Calculated properties

Crystal; Method; Volume added by the dopant [Å³]; Energy left once the dopant is taken out [eV]; Volume change left once the dopant is taken out, in size [Å³]
B_Si at the a-Ti₀.₅₀(Si,Ge)0.50/Si₀.₅Ge₀.₅ contact (sample 18, plane 2, site 1, neighbours: 2 Ge, 2 Si); r2SCAN meta-GGA; -9.89; 0.00027; 0.17
In for Si in the film (site 1, with 6 Ti and 2 Si as neighbours) at a contact of amorphous Ti0.50Si0.50 on Si, sample 11; r2SCAN meta-GGA; 3.59; 0.00080; 0.076
Ge-site In impurity in the amorphous overlayer of the Ti₀.₅₀(Si,Ge)0.50/Si₀.₅Ge₀.₅ contact (wide sample #4, site #11, neighbors Ti ×4, Ge ×2, Si ×1); r2SCAN meta-GGA; 6.16; 0.00099; 0.21
a-Ti₀.₅₀Ge₀.₅₀/Ge contact sample #3 with Ge-site B in the film (site #5, neighbors 5 × Ti, 3 × Ge); r2SCAN meta-GGA; -4.75; 0.00021; 0.14
sample 4 of silicon contacted by amorphous Ti₀.₃₃Si₀.₆₇ with the Si atom at site 3 of plane 1 (adjacent to 1 Ti and 3 Si) replaced by Ga; r2SCAN meta-GGA; 3.87; 0.00095; 0.22
Se in a void of the film (site 3, with 3 Ti, 2 Ge and 2 Si as neighbours) at a contact of amorphous Ti0.50(Si,Ge)0.50 on Si0.5Ge0.5, sample 17; r2SCAN meta-GGA; 3.29; 0.0015; 0.17
P for Si in plane 1 (site 3, with 4 Ti and 2 Si as neighbours) at a contact of amorphous Ti0.50Si0.50 on Si, sample 7; r2SCAN meta-GGA; -0.744; 0.00048; 0.098
Sn_Si at the a-Ti₀.₃₃(Si,Ge)0.67/Si₀.₅Ge₀.₅ contact (sample 4, plane 4, site 1, neighbours: 1 Ge, 3 Si); r2SCAN meta-GGA; 7.48; 0.00022; 0.025
Ga substituting for Ge in the amorphous layer at the Ti₀.₃₃(Si,Ge)0.67/Si₀.₅Ge₀.₅ interface (site 6, coordinated by 3 Ti, 1 Ge and 2 Si, sample 3); r2SCAN meta-GGA; -0.616; 0.0011; 0.15
arsenic incorporated on the silicon site surrounded by 3 Ti, 2 Ge and 1 Si (plane 1, site 1) in sample 3 of Si₀.₅Ge₀.₅ contacted with amorphous Ti₀.₆₂(Si,Ge)0.38; r2SCAN meta-GGA; 2.03; 0.0019; 0.16
a-Ti₀.₅₀Si₀.₅₀/Si interface model 14 with S_Si in plane 2 (site 1, 4 Si in the first shell); r2SCAN meta-GGA; -10.4; 0.00047; 0.36
phosphorus incorporated on the silicon site surrounded by 1 Ti, 1 Ge and 2 Si (plane 1, site 1) in sample 3 of Si₀.₅Ge₀.₅ contacted with amorphous Ti₀.₅₀(Si,Ge)0.50; r2SCAN meta-GGA; 7.18; -0.0010; 1.0